Simulation summary

Compound & Symmetry & Case & Method & Remark & Result \\
\hline
cubic WN & Pm-3m & Ta_W & RPBE on r2SCAN geometries & not checked against measurements & solution energy of Ta relative to bulk Ta and bulk W -0.98 eV \\
Ge4SeS3 & P-1 & Zr on Ge's site, an ordered alloy, on the 2i site with 2 S + 1 Se neighbours at a mean 2.48 Å & DD-RSH-CAM & less sure for a partly filled d or f shell & double donor level (2+/+) above Ev 0.63 eV; double donor level (2+/+) below Ec 0.94 eV; donor level (+/0) above Ev 1.30 eV; donor ionization energy (+/0) 0.27 eV \\
clean InP(110) surface & - & surface P atom (bonded to 3 In, and to W of the adsorbate; 0.3 Å below the adsorbate-free surface's top heavy atom) beside the adsorbed product of the step WF6 → WF5* + F*, 0.68 nm⁻² coverage & r2SCAN on r2SCAN+rVV10 geometries & the product may have lower forms & ground-state partial charge on P from Bader analysis -0.91 e \\
cubic NbC & Fm-3m & vacancy-mediated Ge diffusion, occupying the C lattice site, associated with a missing C atom & optB86b-vdW on r2SCAN geometries & not checked against measurements; activation energies built on it missed their lab check & barrier to long-range 3D migration 3.24 eV; highest transition-state energy among the impurity hops, referenced to the ground-state impurity–vacancy complex 3.24 eV \\
Zr(CH3O)(CH3)* → Zr(CH3)* + CH3O* on aluminum-terminated D0₂₃-phase ZrAl3(110) & - & - & optB88-vdW//rev-vdW-DF2 & the same calculation in rev-vdW-DF2 missed its lab check & reaction barrier measured from the adsorbed reactant 1.16 eV \\
theta-TaN & P-6m2 & As on N's site next to a vacancy of N, in the lowest form on its migration path & RPBE & a rival form or path lies close; a doubtful electronic state; not checked against measurements & algebraically smallest eigenvalue of Pij, the elastic dipole tensor (positive if the crystal expands) 28.6 eV; second-largest principal component of the elastic dipole tensor (positive if the defect expands the lattice) 28.6 eV; maximum eigenvalue of the elastic dipole tensor Pij (positive = expansive) 29.9 eV \\
cubic OsAl & Pm-3m & vacancy-mediated Ca diffusion, occupying the Os lattice site, associated with a missing Os atom & PBEsol on r2SCAN geometries & the same calculation in r2SCAN missed its lab check; an upper bound & activation energy of diffusion at a fixed vacancy concentration 2.59 eV \\
Si vacancy near the SiO2/relaxed Si0.75Ge0.25(001) interface & - & d_int = 7.9 Å in Si0.75Ge0.25 (interface #1), 1NN shell: 1 Ge, 3 Si & DFT-HSE06 & one site in one model; the defect moves or rebonds away from this site; this method missed its lab check & effective correlation energy U_eff at charge state 0 0.47 eV; effective correlation energy U_eff at charge state -1 0.29 eV \\
amorphous Ga-Zn mixed oxide with a molar Ga-to-Zn ratio of 1:5 & - & O atom (bonded to 1 Ga and 2 Zn; 3.69 Å from the defect) at interstitial H (charge -1; as a hydroxyl; nearest metals Zn at 2.4 Å, Zn at 2.5 Å, Zn at 2.5 Å, Zn at 2.6 Å and Ga at 2.8 Å) & HSE06 on r2SCAN geometries & such values missed their lab check; a learned potential made the glass; metals trap two of the electrons, and in HSE06 such forms are almost never as stable as charge +1; includes a lasting rearrangement of the glass & ¹⁷O quadrupole coupling constant (C_Q) 5.10 MHz \\
reaction Ni(cyclo[CCHCHCHCH])(Cp)* → Ni(Cp)* + cyclo[CCHCHCHCH]* on Ni/Si-terminated NiSi(010) (axes b < a < c) & - & - & rev-vdW-DF2 & this method puts whole depositions too far uphill; an adsorbate's ring lies on the surface, and has nearly left its metal & reaction energy for separately adsorbed reactants and products -0.53 eV \\
zinc-blende GaP & F-43m & interstitial Hf, in the lowest form on its migration path & DFT-r2SCAN & not checked against measurements & isotropic elastic dipole in charge state +4 with the Fermi level at the VBM (positive for lattice expansion) 19.6 eV \\
(0001)-oriented α-Al2O3 with its surface hydroxylated to 15.3 bridging OH per nm² & - & C atom (in a molecule with no bond to the surface; bonded to 3 H and C; one of 2 alike) of intact adsorbed SiMe3(NEt2), 0.73 nm⁻² coverage & HSE06 ΔSCF on r2SCAN+rVV10 geometries & not checked against measurements & core-level C 1s binding-energy shift (relative to C bonded to 3 H and C in gaseous SiMe3(NEt2)) -0.61 eV \\
added sulfur atom in amorphous Ta4N5 & - & in one cell, at the most stable site, with nearby atoms Ta 2.45, Ta 2.47, Ta 2.53, Ta 2.54, Ta 2.62, N 2.77 Å away & DFT-r2SCAN & a most stable site has a host atom moved to another place, and a lower one may have been missed; a learned potential made the glass & vibration frequency of the softest of the three sulfur modes in a static host 290 1/cm; S local vibrational mode (LVM) frequency (middle of three, fixed host) 330 1/cm; S vibrational frequency (frozen host, highest of three modes) 407 1/cm \\
S-doped GaP (F-43m, 6.25% of P sites substituted, 1.5×10²¹ cm⁻³) & - & neutral dopants on a regular lattice, r2SCAN cell of the dopant-free crystal, SOC off & TASK on r2SCAN geometries & not checked against measurements & number of free electrons per dopant atom 1 \\
m-ZrO2 & - & Cr_Zr, charge -1, spin 3/2, about C1 symmetry, nucleus: Zr with 7 O at 2.05 to 2.27 Å, 3.12 Å from the atom with the most spin & DFT-HSE06 & hardly checked against measurements for such a metal; the isotropic part is numerically unsure by about 3 MHz; the isotropic part lacks core polarization & smallest-magnitude principal value of the ⁹¹Zr hyperfine tensor -3.33 MHz; ⁹¹Zr hyperfine interaction tensor eigenvalue of second-largest magnitude -3.71 MHz; largest-magnitude principal value of the ⁹¹Zr hyperfine tensor -4.69 MHz \\
HfO2:In (6.25 cat%) in the monoclinic P21/c phase with compensating V_O on 1.56% of sites & - & epitaxially strained to the (001) plane of the polar phase at -2% biaxial strain, in its own lowest-energy orientation, single Hf30In2O63 SQS & HSE06 on r2SCAN+rVV10 geometries & not checked against measurements & energy difference from the polar Pca2_1 film, E − E_film(Pca2_1) -55.2 meV per formula unit \\